Computed values

Within HSE06 + transition-state theory with a kT/h prefactor, a Si dangling bond bonded to two C atoms and one N atom near the interface between nitrided SiO2 and 4H-SiC(11-20) (0.6 Å into the 4H-SiC from interface 2, total charge +1, reaction: Si-H + H on an anion → bare Si + H2) (remark: one path at one site in one model; the reactants have a lower arrangement; this method missed its lab check) is found to have a log10(kf/s⁻¹) with zero-point energy correction at 125 °C of 6.9 and a log10(kf/s⁻¹) with zero-point energy correction at 400 °C of 9.6.
the nitrogen dangling bond with two Si back-bond neighbors near the interface between nitrided SiO2 and Si(001) (1.9 Å into the amorphous SiO2 from interface 2, total charge 0, reaction: N-H → bare N + H in a nearby bond) was studied in HISS + transition-state theory with a kT/h prefactor (remark: one path at one site in one model; not checked against measurements), where its log10(kf/s⁻¹) with zero-point energy correction at 125 °C equals -37.4, its log10(kf/s⁻¹) with zero-point energy correction at 400 °C equals -16.6, its log10 of the ZPE-corrected reverse rate constant in s⁻¹ at 125 °C equals 0.5 and its log10 of the ZPE-corrected reverse rate constant in s⁻¹ at 400 °C equals 5.8.
Within r2SCAN + transition-state theory with a kT/h prefactor, a Si dangling bond (backed by three O) near the interface of SiO2 on Si0.75Ge0.25(001) strained to Si (3.6 Å into the amorphous SiO2 from interface 2, total charge 0, reaction: Si-H + HF → Si-F + H2) (remark: one path at one site in one model; not checked against measurements) is found to have a log10(kf/s⁻¹) with zero-point energy correction at 125 °C of -5.8 and a log10(kf/s⁻¹) with zero-point energy correction at 400 °C of 2.1.
oxygen vacancy near the interface of silicon (001) with HfSiO4 (0.4 Å into the amorphous HfSiO4 from interface 1, the upper (001) face of Si against HfSiO4, total charge +1, reaction: H in the O vacancy → the vacancy + H on a nearby anion) was studied in r2SCAN + transition-state theory with a kT/h prefactor (remark: one path at one site in one model; not checked against measurements), where its log10(kf/s⁻¹) with zero-point energy correction at 125 °C equals -10.4 and its log10(kf/s⁻¹) with zero-point energy correction at 400 °C equals -0.6.
near-interfacial V_O in an amorphous SiO2/InGaZnO4 bilayer, both layers amorphous (0.3 Å into the amorphous SiO2 from interface 1, total charge +2, reaction: H in the O vacancy + H on a nearby anion → the vacancy + H2) was studied in HSE06 + transition-state theory with a kT/h prefactor (remark: one path at one site in one model; the H2 is bound to the site; not checked against measurements), where its log10(kf/s⁻¹) with zero-point energy correction at 125 °C equals -10.1 and its log10(kf/s⁻¹) with zero-point energy correction at 400 °C equals -0.4.